Simulation summary

Al3P2As (space group I-4m2, No. 119), (001) biaxial strain, ε = +0.5% | GFN1-xTB (tight binding) | strain energy 0.321 meV per atom | average of the two in-plane principal stresses (tension taken as positive) 0.471 GPa
LaAgCdP2 (space group P3m1) | SCAN | computed minimum direct band gap 1.195 eV
gray As (space group R-3m, No. 166), -3% axial strain in the [11-20] direction | LDA (VWN) | N(E) within ~0.2 eV of E_F 0.152 states/eV per atom | average v_F 5.628 10⁵ m/s
HgSb2Se2Cl2 (space group C2/m, No. 12), (001) biaxial strain, ε = +2.4% | optB88-vdW | mean atomic volume 28 Å³ per atom
TaNb3C4 (space group Pm-3m) | HSE06 hybrid DFT (remark: doubtful: it includes the strain energy of another functional's geometry) | heat of formation -0.7 eV atom⁻¹
MnSbO2I (space group P2_1/m, No. 11), with the lattice vectors of CdSbO2I | r²SCAN0 | largest local magnetic moment (spin contribution) 4.621 μ_B
InRuAs (space group P-62m, No. 189), with the lattice vectors of MgRuAs | HSE06 hybrid DFT | N(E) within ~0.2 eV of E_F 0.366 states/eV per atom
TiGeO4 (space group I-4m2) | DFT (PBEsol) | total (electronic + ionic) dielectric constant 17
Sr2CuO2F2 (space group I4/mmm) | DFT (PBEsol) (remark: without LO-TO splitting) | highest Γ-point phonon frequency 626 cm-1
CsCdBi (space group P4/nmm, No. 129) | DFT (PBEsol) (remark: without LO-TO splitting) | highest Γ-point phonon frequency 121 cm-1
Al2SbBi (space group I-42d, No. 122) | HSE06 hybrid DFT | heat of formation -0.2 eV atom⁻¹
Cs2TaOI4Br (space group I4mm, No. 107) | DFT (PBEsol) | computed minimum direct band gap 1.059 eV
Si2GeSn (space group Cm, No. 8) | rMS-RPBEl | mean atomic volume 19 Å³ per atom
CuHg2GaTeS3 (space group P1, No. 1) | r²SCAN+SOC | computed energy gap 0.2 eV
Pb4ZnS4Te (space group Imm2, No. 44) | r2SCAN meta-GGA (remark: without LO-TO splitting) | highest Γ-point phonon frequency 251 cm-1
Ge2BiSbSe5 (space group Cm, No. 8) | SevenNet-0 (machine-learned potential) | heat of formation -0.3 eV atom⁻¹
C54 TiSi2, (001) biaxial strain, ε = -2.4% | DFT-LDA | N(E) within ~0.2 eV of E_F 0.371 states/eV per atom
Cd2Hg4SeS5 (space group Cm, No. 8) | HSE06 hybrid DFT | computed energy gap 0.9 eV
ScInW2O8 (space group P-3m1), at 8 GPa | DFT (PBEsol) | mean atomic volume 15 Å³ per atom
NaO2Cl (space group C2/c) | HSE06+BSE | binding energy E_bind of the lowest momentum-direct exciton 3.037 eV
Sr2CuAuO4 (space group P4/mmm, No. 123) | mBEEF (remark: doubtful: the cell isn't fully relaxed) | heat of formation -1.8 eV atom⁻¹
AuI (space group F-43m, No. 216) | r2SCAN meta-GGA | computed energy gap 0.0 eV
NiCo5 (space group P2/m, No. 10) | BEEF-vdW | computed energy gap 0.0 eV
SrHg2In2 (space group I4/mmm, No. 139), with the lattice vectors of SrHg2Al2 | HSE12s | lowest zone-center optical phonon frequency (negative if imaginary) 48.13 cm-1